Computed values

Compound	Case	Functional	Remark	E_diss at 0 K [eV]
the gas-phase dissociation GeHF2⁺ → GeF2⁺ + H	-	ωB97M-V//ωB97X-D3(BJ)	not checked against measurements	3.50
gas-phase dissociation Ir(Me-amd)(CO)2⁺ → Ir(CO)2 + Me-amd⁺ (rearranged)	Me-amd: N,N'-dimethylacetamidinato	ωB97M-V//ωB97X-D3(BJ)	not checked against measurements	5.10